Within SevenNet-0 (machine-learned potential), AuIrLa<sub>3</sub> in Cmcm is found to have a frequency of the lowest Γ-point optical mode (negative values denote imaginary frequencies) of 24.28 cm-1.
Fe<sub>4</sub>Ni<sub>7</sub>Pd in P-1 was studied in EAM (force field), where its frequency of the lowest Γ-point optical mode (negative values denote imaginary frequencies) equals 94.48 cm-1.
AgCu<sub>2</sub>Pt in R-3m was studied in EAM (force field), where its frequency of the lowest Γ-point optical mode (negative values denote imaginary frequencies) equals 31.18 cm-1.
GeNbSc in P4/nmm was studied in DFT (PBEsol), where its frequency of the lowest Γ-point optical mode (negative values denote imaginary frequencies) equals 123.3 cm-1.
Within SevenNet-l3i5 (machine-learned potential), ordered W<sub>0.2</sub>Mo<sub>0.8</sub>Ge<sub>2</sub> in Fmmm is found to have a frequency of the lowest Γ-point optical mode (negative values denote imaginary frequencies) of 38.29 cm-1.
AgBi<sub>2</sub>FO<sub>3</sub> in P2<sub>1</sub>/m was studied in DFT (PBEsol), where its frequency of the lowest Γ-point optical mode (negative values denote imaginary frequencies) equals 31.35 cm-1.
AlIrTa in P-62m was studied in DFT (PBEsol), where its frequency of the lowest Γ-point optical mode (negative values denote imaginary frequencies) equals 98.62 cm-1.
BPTa<sub>2</sub> in P6<sub>3</sub>/mmc was studied in DFT (PBEsol), where its frequency of the lowest Γ-point optical mode (negative values denote imaginary frequencies) equals 102.2 cm-1.
Within DFT (PBEsol), GaS<sub>2</sub>SbTe in Cc is found to have a frequency of the lowest Γ-point optical mode (negative values denote imaginary frequencies) of 36.12 cm-1.
Cu<sub>3</sub>Ni<sub>2</sub>Ru<sub>2</sub> in R3m was studied in PET-OMat-S (machine-learned potential), where its frequency of the lowest Γ-point optical mode (negative values denote imaginary frequencies) equals 51.26 cm-1.
Within DFT (PBEsol), Pt<sub>2</sub>RuSc<sub>3</sub> in P4/mmm is found to have a frequency of the lowest Γ-point optical mode (negative values denote imaginary frequencies) of 77.08 cm-1.
TiCo2Al3 in P4/mmm was studied in MACE-MPA-0 (machine-learned potential), where its frequency of the lowest Γ-point optical mode (negative values denote imaginary frequencies) equals 141.6 cm-1.
Fe<sub>3</sub>Pt<sub>4</sub>Ti<sub>2</sub> in C2/m was studied in EAM (force field), where its frequency of the lowest Γ-point optical mode (negative values denote imaginary frequencies) equals 63.37 cm-1.
O<sub>4</sub>Sn<sub>3</sub>Zn in Amm2 was studied in rVV10, where its frequency of the lowest Γ-point optical mode (negative values denote imaginary frequencies) equals 29.96 cm-1.
AgPd<sub>2</sub>Sc<sub>4</sub> in R-3m was studied in PET-OMat-S (machine-learned potential), where its frequency of the lowest Γ-point optical mode (negative values denote imaginary frequencies) equals 77.26 cm-1.
Fe3Pt2Ni in C2/m was studied in EAM (force field), where its frequency of the lowest Γ-point optical mode (negative values denote imaginary frequencies) equals 64.82 cm-1.